Simulation summary

1. trigonal InAlAs2(11-20) surface [P3m1], film thickness 4.1 Å: HLE16 electron affinity 4.12 eV
2. orthorhombic SrMg2O3(010) surface [Immm], film thickness 6.2 Å: PBEsol+D3 electron affinity 1.37 eV
3. monoclinic Be2HgZnSe4(010) surface [Cm], film thickness 7.7 Å: DFT-r2SCAN electron affinity 3.78 eV
4. BeHg5Te6 [Cm], (010) surface, 13.5 Å film: HSEsol electron affinity 4.21 eV